DFT results

| compound | symmetry | functional | average volume per atom [Å³/atom] |
|---|---|---|---|
| SmGdSe₃ | Pnma | PBE+U | 26 |